- Nb2Ta6Ti(10-10) in P-3m1, 8.0 Å film: BEEF-vdW work function φ 4.1 eV
- Zn2Pd5Mg(100) in I4/mmm, 8.2 Å film: GGA-PBEsol work function φ 4.6 eV
- PdRhAs(10-10) in P-62m, 16.7 Å film: r²SCAN+D3(BJ) work function φ 4.7 eV
- Ir5VNb4(110) in P4/mmm, 8.0 Å film: r²SCAN+SOC work function φ 4.5 eV
- α-molybdenum diboride(11-20), 6.0 Å film: r²SCAN work function φ 5.3 eV
- RuNiLaGe2(100) in I-4m2, 12.2 Å film: r²SCAN+rVV10 work function φ 3.8 eV
- Al3PdTa2(10-10) in P6_3/mmc, 4.5 Å film: r²SCAN+SOC work function φ 4.4 eV
- ScPt2In, (110) film, about 7 Å thick, with Sn for the outermost In: v2-sregTM (remark: doubtful) work function φ 4.3 eV